Computed values

| crystal | case | theory | remark | r(Si-Ge), bond formed, in the product geometry [angstrom] | r(H-Ge), bond formed, in the product geometry [angstrom] |
|---|---|---|---|---|---|
| clean 2×1 surface of pseudomorphic Si0.5Ge0.5(001) with the Si in-plane lattice parameter (in-plane strain −2.0%) | reaction SiH2Cl2(g) → SiHCl2* + H* (dissociative adsorption) at the two atoms of one dimer (bare Ge and bare Ge), cell cross-section 2.36 nm² parallel to the surface | r2SCAN+rVV10 | one random arrangement of the alloy | 2.36 | 1.54 |